DFT results

crystal; symmetry; system; theory; remark; surface energy per unit area [J/m2]
(110)-oriented Cu1 Nb2 Ti1 surface; P4mm; 6.9 Å thin film; HSE06; doubtful: it includes the strain energy of another functional's geometry; 2.13
(110)-oriented Pd1 Rh2 Ru1 surface; P4/mmm; 5.7 Å thin film; MACE-MPA-0 (machine-learned potential); -; 2.24
Sc4Pt3Ga; R-3m; (11-20) surface, 9.3 Å film; r²SCAN; -; 1.25
(001)-oriented Ga1 Sc1 Ta1 surface; P4/nmm; 14.9 Å thin film; BEEF-vdW; doubtful: it includes the strain energy of another functional's geometry; 0.97